formula & case & method & remark & Al Bader charge [e] & total ligand charge by Bader partitioning [e] & outward displacement of the Al atom [angstrom] & d_min(Al–surface) [angstrom] & number of remaining Al–surface bonds \\
\hline
surface-fluorinated α-Al₂O₃(0001), 15.3 F nm⁻² & top Al atom (originally bonded to 3 O and 3 F) carrying 1 CH3CN, 1.37 nm² cell & r2SCAN+rVV10 & a state may be metastable & 2.62 & 0.06 & 1.93 & 1.69 & 2 \\